Calculated properties

| compound | symmetry | case | theory | azimuthally averaged tensile surface stress [N/m] |
|---|---|---|---|---|
| Ca<sub>3</sub>AlO | Pm-3m, No. 221 | (1 1 1)-oriented surface, terminated by a half-occupied layer of O, with Ca<sub>3</sub>Al beneath | DFT-r2SCAN | -0.7 |
| α-lanthanum sesquisulfide | - | (1 0 0)-oriented surface, S-terminated, with S and LaS beneath | r2SCAN+rVV10 | 0.7 |
| monoclinic vanadium dioxide | P2<sub>1</sub>/c, No. 14 | (1 1 -1)-oriented surface, O-terminated, with V<sub>2</sub>O<sub>2</sub> beneath | DFT-r2SCAN | 2.1 |
| Hf<sub>3</sub>Nb<sub>2</sub>Ga<sub>3</sub> | P6<sub>3</sub>/mcm, No. 193 | (10-10)-oriented surface, Ga-terminated, with Nb beneath | DFT-r2SCAN | 3.6 |
| CaNiGe | P4/nmm | (100) surface, ending in CaNiGe over CaNiGe | DFT-r2SCAN | 1.3 |
| Nowotny–Juza LiCdAs | - | (1 0 0)-oriented surface, terminated by a half-occupied layer of LiCd, with As beneath | DFT-r2SCAN | 0.0 |
| Ru<sub>2</sub>VGa | Fm-3m, No. 225 | (1 1 1)-oriented surface, terminated by a half-occupied layer of Ga, with Ru beneath | DFT-r2SCAN | 2.9 |
| potassium lutetium sulfide | R-3m, No. 166 | (10-14)-oriented surface, S-terminated, with KLu beneath | DFT-r2SCAN | 0.7 |
| V<sub>2</sub>FePt<sub>3</sub> | Cmmm, No. 65 | (1 3 1)-oriented surface, V<sub>2</sub>FePt<sub>3</sub>-terminated, with V<sub>2</sub>FePt<sub>3</sub> beneath | DFT-r2SCAN | 2.2 |
| Zr<sub>5</sub>CuBi<sub>3</sub> | P6<sub>3</sub>/mcm, No. 193 | (11-20)-oriented surface, Bi-terminated, with Zr, 2 Bi, 2 Zr and Zr<sub>4</sub>Cu<sub>2</sub> beneath | DFT-r2SCAN | 1.7 |
| BaSeF<sub>6</sub> | R-3m, No. 166 | (10-10)-oriented surface, F-terminated, with 2 F and BaSe beneath | DFT-r2SCAN | -0.6 |
| Heusler Rh<sub>2</sub>MnAl | - | (1 1 1)-oriented surface, terminated by a half-occupied layer of Mn, with Rh beneath | DFT-r2SCAN | 2.4 |
| Ca2MnTa2O8 | C2/c | (001) surface, ending in half a plane of O over 2 O, O, Ca2MnTa2, O, 2 O, 2 O and 2 O | r2SCAN+U | 2.0 |
| Pt<sub>2</sub>GaSn | P2<sub>1</sub>/m, No. 11 | (0 0 1)-oriented surface, Ga-terminated, with 2 Pt beneath | DFT-r2SCAN | -0.2 |
| ordered In<sub>0.5</sub>Ga<sub>0.5</sub>As | I-42d, No. 122 | (1 0 1)-oriented surface, terminated by a half-occupied layer of As, with In beneath | r2SCAN+rVV10 | 1.6 |
| Ba<sub>2</sub>BiCu<sub>2</sub>S<sub>5</sub> | C2/m, No. 12 | (0 0 1)-oriented surface, terminated by a half-occupied layer of Bi, with S beneath | DFT-r2SCAN | -0.5 |
| YbMg<sub>2</sub>Sb<sub>2</sub> | P-3m1, No. 164 | (10-11)-oriented surface, Mg-terminated, with Sb beneath | r2SCAN+rVV10 | 0.4 |
| diindium triselenide | P-3m1, No. 164 | (10-12)-oriented surface, Se-terminated, with In beneath | r2SCAN+rVV10 | 0.3 |
| NiSbF | Pmmn, No. 59 | (1 0 0)-oriented surface, terminated by a half-occupied layer of NiSbF, with NiSbF beneath | DFT-r2SCAN | -1.0 |
| NbSn<sub>2</sub> | Fddd, No. 70 | (0 1 0)-oriented surface, terminated by a half-occupied layer of Nb<sub>2</sub>Sn<sub>2</sub>, with Sn beneath | DFT-r2SCAN | 0.9 |
| BaCu<sub>2</sub>Te<sub>2</sub> | Pnma, No. 62 | (0 0 1)-oriented surface, Ba-terminated, with Te beneath | r2SCAN+rVV10 | 0.0 |
| CrGa<sub>4</sub> | Im-3m, No. 229 | (1 0 0)-oriented surface, terminated by a half-occupied layer of Cr, with 4 Ga beneath | DFT-r2SCAN | 0.5 |
| ScPtGe | Pnma, No. 62 | (1 0 0)-oriented surface, terminated by a half-occupied layer of Sc, with PtGe beneath | DFT-r2SCAN | 0.2 |
| SrMgSn | Pnma, No. 62 | (1 0 0)-oriented surface, Sr-terminated, with Mg beneath | DFT-r2SCAN | 0.5 |
| Pd<sub>5</sub>B<sub>2</sub> | C2/c, No. 15 | (1 0 0)-oriented surface, Pd-terminated, with B beneath | DFT-r2SCAN | 2.2 |
| BaAu<sub>2</sub>InSn | P4/nmm, No. 129 | (1 1 2)-oriented surface, AuIn-terminated, with Ba<sub>2</sub>Au<sub>2</sub>Sn<sub>2</sub> beneath | DFT-r2SCAN | 1.0 |
| BaAl<sub>2</sub> | Fd-3m, No. 227 | (1 1 0)-oriented surface, terminated by a half-occupied layer of Al, with BaAl beneath | DFT-r2SCAN | -0.4 |
| La<sub>3</sub>ZnN | R-3c, No. 167 | (10-11)-oriented surface, terminated by a half-occupied layer of N, with La beneath | r2SCAN+rVV10 | 0.8 |
| KSrPS<sub>4</sub> | Pnma, No. 62 | (1 0 0)-oriented surface, K-terminated, with S beneath | r2SCAN+rVV10 | 0.1 |
| Ba<sub>3</sub>Mg<sub>7</sub>In<sub>4</sub> | C2/m, No. 12 | (0 1 0)-oriented surface, Ba<sub>3</sub>Mg<sub>7</sub>In<sub>4</sub>-terminated, with Ba<sub>3</sub>Mg<sub>7</sub>In<sub>4</sub> beneath | DFT-r2SCAN | 0.7 |
| Pb<sub>3</sub>SnTe<sub>4</sub> | Pmn2<sub>1</sub>, No. 31 | (0 1 0)-oriented surface, terminated by 2 Te, with 2 Pb beneath | r2SCAN+rVV10 | 0.3 |
| C15b Laves phase MgCu<sub>4</sub>Sn | - | (1 0 0)-oriented surface, terminated by a half-occupied layer of Mg, with 2 Cu beneath | DFT-r2SCAN | 0.3 |